the trigonal CsMnInCl<sub>6</sub> (11-20) surface (P312) (slab thickness = 6.5 Å) was studied in r2SCAN+rVV10, where its E<sub>vac</sub> − E<sub>VBM</sub> equals 6.71 eV.

Within DFT (PBEsol), the cubic ordered RbMg<sub>0.5</sub>Cd<sub>0.5</sub>F<sub>3</sub> (110) surface (Fm-3m) (slab thickness = 11.9 Å) is found to have an E<sub>vac</sub> − E<sub>VBM</sub> of 7.00 eV.

Tl<sub>Si</sub> in a sheet of ScSiSe<sub>3</sub> (1 out of 8) was studied in r2SCAN meta-GGA, where its E<sub>vac</sub> − E<sub>VBM</sub> equals 5.96 eV.

Within HSE06 hybrid DFT, the (010) surface of Hg2Zn2STe3 (Cm) (6.5 Å film) is found to have an E<sub>vac</sub> − E<sub>VBM</sub> of 5.90 eV.

Within r2SCAN+D3(BJ)-ATM, the monoclinic CaLa<sub>2</sub>ZrO<sub>6</sub> (010) surface (P2<sub>1</sub>/c) (slab thickness = 6.0 Å) is found to have an E<sub>vac</sub> − E<sub>VBM</sub> of 5.30 eV.

Within DFT (PBEsol), the monoclinic BaCuCoF<sub>6</sub> (100) surface (C2) (slab thickness = 8.4 Å) is found to have an E<sub>vac</sub> − E<sub>VBM</sub> of 5.66 eV.

the hexagonal KHBr<sub>2</sub> (11-20) surface (P6<sub>3</sub>/mmc) (slab thickness = 10.2 Å) was studied in vdW-DF-cx, where its E<sub>vac</sub> − E<sub>VBM</sub> equals 6.36 eV.

the monoclinic Tl<sub>2</sub>TeCl<sub>2</sub>Br<sub>4</sub> (001) surface (C2/m) (slab thickness = 12.1 Å) was studied in DFT (PBEsol), where its E<sub>vac</sub> − E<sub>VBM</sub> equals 6.34 eV.

Within HISS, a (001)-cut slab of PbF<sub>3</sub> (thickness ≈ 9 Å) is found to have an E<sub>vac</sub> − E<sub>VBM</sub> of 9.55 eV.

Within DFT (PBEsol), the monoclinic PbAl<sub>2</sub>TiO<sub>6</sub> (001) surface (C2/c) (slab thickness = 8.3 Å) is found to have an E<sub>vac</sub> − E<sub>VBM</sub> of 5.94 eV.

the orthorhombic disodium acetylide (010) surface (Immm) (slab thickness = 13.5 Å) was studied in DFT (PBEsol), where its E<sub>vac</sub> − E<sub>VBM</sub> equals 5.18 eV.

The (11-20) surface of TlCrVI6 (P312) (14.2 Å film) was studied in DFT-LDA, where its E<sub>vac</sub> − E<sub>VBM</sub> equals 5.03 eV.

Within HSE06 hybrid DFT, a 2D sheet of MnC₂O₆ (R-3) (1L) is found to have an E<sub>vac</sub> − E<sub>VBM</sub> of 9.01 eV.

the trigonal SrMgZn<sub>2</sub>Ge<sub>2</sub> (11-20) surface (P-3m1) (slab thickness = 8.6 Å) was studied in r2SCAN+SOC, where its E<sub>vac</sub> − E<sub>VBM</sub> equals 3.33 eV.

Within DFT (PBEsol), the monoclinic Cs<sub>2</sub>SnHg<sub>2</sub>Te<sub>4</sub> (100) surface (C2/m) (slab thickness = 8.1 Å) is found to have an E<sub>vac</sub> − E<sub>VBM</sub> of 4.46 eV.

The (100) face of tetragonal lithium hexafluoroplatinate(IV) (P4<sub>2</sub>/mnm) (slab thickness = 9.3 Å) was studied in mTASK, where its E<sub>vac</sub> − E<sub>VBM</sub> equals 7.83 eV.